- CrTiWN3 (P3m1), neutral W vacancy, 24-atom cell, from the pure elements: r2SCAN E_form 2.39 eV
- Ga2 Mg1 Ru1 Sc4 (R-3m), neutral gallium-on-ruthenium antisite, 32-atom supercell, referenced to the pure elements: MS0 (remark: doubtful: it includes the strain energy of another functional's geometry) E_form -0.26 eV
- Ba2 La2 Ni1 O12 Te2 (R-3), neutral missing barium atom, 38-atom supercell, referenced to the pure elements: r2SCAN E_form 10.10 eV
- Bi4V2O11 (P-1), neutral O vacancy (site 4 of 6), 34-atom cell, from the pure elements: PBEsol E_form 5.29 eV
- As4 Rh6 Sc1 (P-6m2), neutral missing arsenic atom (6-fold site), 33-atom supercell, referenced to the pure elements: LDA (remark: doubtful: it includes the strain energy of another functional's geometry) E_form 2.68 eV
- Al1 Ga6 Sb7 (R3), neutral missing antimony atom (site 3 of 3), 28-atom supercell, referenced to the pure elements: LDA (remark: doubtful: it includes the strain energy of another functional's geometry) E_form 3.41 eV
- Sr3Pt8Zn (Cm), neutral Sr vacancy (next to 12 Pt and 4 Sr), 36-atom cell, from the pure elements: r2SCAN E_form 2.94 eV
- Mo1 Nb1 Rh1 Ta1 (F-43m), neutral rhodium-on-niobium antisite, 32-atom supercell, referenced to the pure elements: PBEsol E_form 0.16 eV
- C6 Hf2 Mo1 Ta5 (P1), neutral molybdenum-on-hafnium antisite (site 2 of 2), 28-atom supercell, referenced to the pure elements: r2SCAN E_form 2.04 eV
- Ba2 Cr1 Nb1 O6 (Fm-3m), neutral missing oxygen atom, 40-atom supercell, referenced to the pure elements: PBEsol (remark: not the ground state) E_form 5.38 eV
- Bi4 Ca2 Ga1 (I4/mmm), neutral gallium-on-bismuth antisite, 28-atom supercell, referenced to the pure elements: PBEsol E_form 0.56 eV
- Mo5 Nb1 P7 Ta1 (P3m1), neutral interstitial hydrogen, 42-atom supercell, referenced to the pure elements: PBEsol E_form -0.08 eV
- FeCoAl2 (P4/mmm), neutral Al vacancy, under +2.25% of biaxial strain in the (001) plane, 32-atom cell, from the pure elements: PBEsol E_form 3.58 eV
- Ga1 Li1 O8 Rh4 (F-43m), neutral gallium-on-rhodium antisite, 56-atom supercell, referenced to the pure elements: rev-vdW-DF2 (remark: doubtful: it includes the strain energy of another functional's geometry) E_form -3.11 eV
- Hf2 Mo1 N3 (P-6m2), neutral missing nitrogen atom (site 2 of 3), 48-atom supercell, referenced to the pure elements: SG4 (remark: doubtful: it includes the strain energy of another functional's geometry) E_form 1.17 eV
- S1 Se1 W1 (Pnnm), neutral missing sulfur atom, 24-atom supercell, referenced to the pure elements: rev-vdW-DF2 E_form 3.55 eV